DFT results

| Crystal | Space group | Case | Method | Remark | Result |
|---|---|---|---|---|---|
| TiNb<sub>3</sub>Li<sub>4</sub> | Im-3m | - | SevenNet-0 (machine-learned potential) | doubtful: the cell and its end members may not have kept one structure | energy of mixing from NbLi and TiLi in the Pm-3m structure 6.086 meV/atom |
| L12-ordered NiPt<sub>3</sub> | - | - | PBE | - | volume 14.6 Å³ per atom |
| 3R-MoSe<sub>2</sub> | - | atomically thin sheet, 1-layer-thick film | PBE+D3(BJ) | doubtful | electron effective mass 0.58 electron masses |
| B3 AlAs | - | Cd dopant on an Al site, on 1 of 27 sublattice sites | MACE-MPA-0 (machine-learned potential) | - | substitution energy 1.21 eV |
| Sr<sub>2</sub>ZrPbO<sub>6</sub> | Fm-3m | - | PBE | - | bulk modulus 133 GPa |
| BaCoNiAs<sub>2</sub> | I-4m2 | - | PBE | - | magnetic moment 0.26 μB per atom |
| TiHfCN(11-20) surface | R3m | film thickness 9.5 Å | PBE | - | work function 3.30 eV |
| In<sub>6</sub>Sn(110) surface | C2/m | film thickness 9.7 Å | PBE | - | density of states within about 0.2 eV of the Fermi level 0.414 states/eV per atom |
| zinc-blende BeSe | F-43m | neutral Li interstitial, supercell size: 32 atoms | PBEsol | doubtful | net spin moment of the cell 0.395 μB; largest spin moment on one atom 0.007 μB |
| Li<sub>5</sub>PCl<sub>2</sub> | P2/m | - | HSE06 | - | computed widest gap near the Fermi level 2.471 eV; computed gap between filled and empty levels 2.471 eV |
| InGaSe<sub>2</sub> | R3m | P dopant on a Se site (next to 3 In), on 1 of 14 sublattice sites | PBE+D3(BJ) | - | lattice constant a 3.908 Å; lattice constant c 23.82 Å; mean distance from the doped site to its 3 nearest neighbours 2.497 Å; change in volume per atom -1.622 % |
| FeO(101) surface | P4<sub>2</sub>/mmc | film thickness 4.9 Å | LDA+U | not the ground state; doubtful | ionization energy 5.09 eV |
| Ba<sub>2</sub>MnO<sub>3</sub> | C2/c | - | PET-OMat-S (machine-learned potential) | not the ground state | lowest optical phonon at the zone centre (negative if imaginary) 49.51 cm⁻¹ |
| In<sub>4</sub>Se<sub>3</sub>S | Cm | atomically thin sheet, 1-layer-thick film | PBE+D3(BJ) | - | computed band gap 1.73 eV |
| MgZn<sub>3</sub>Cl<sub>8</sub> | P1 | - | LDA | - | electron effective mass 0.39 electron masses |
| In<sub>5</sub>GaAs<sub>2</sub>N<sub>4</sub> | Cm | - | MACE-MPA-0 (machine-learned potential) | - | longitudinal speed of sound in a polycrystal 4.627 km/s; transverse speed of sound in a polycrystal 2.262 km/s; elastic Debye temperature 284.6 K |